Calculated properties

DD-RSH-CAM gives interstitial Pt in α-Ga2O3 (space group R-3c) (remark: a lower state may be missing; spin-orbit coupling matters here, and is left out; less sure for a partly filled d or f shell; a charge may not be stable; the host's gap may be too wide; the guest may have taken a host atom's site; this method missed its lab check) a charge-state transition level (+4/+3) referenced to the VBM of 3.41 eV and a charge-state transition level (+4/+3) under the CBM of 2.48 eV.

DD-r2SCAN gives a pair made of a Ge-for-Al substitution and a Zr-for-Al substitution (Ge_Al–Zr_Al) in AlN (most stable geometry for each charge state) (remark: the pair may not be bound; its two charges lie on unlike sites or axes; not checked against measurements) a charge-state transition level (+2/0) referenced to the VBM of 4.46 eV, a pressure coefficient of ε(+2/0) − EV of 17 meV/GPa and a d(EC − ET)/dp, +2/0 level of 26 meV/GPa.